First-principles data

[B2GP-PLYP-D3(BJ)//ωB97X-D3(BJ)] gaseous GaBr2I, name: dibromoiodogallium (remark: not checked against measurements): adiabatic ionization energy (AIE) = 9.77 eV, electron affinity (adiabatic) = 2.01 eV
[CCSD(T)//ωB97X-D3(BJ)] gaseous RuI2, name: ruthenium diiodide (remark: not checked against measurements; a ground state's spin is unsure): adiabatic ionization energy (AIE) = 8.74 eV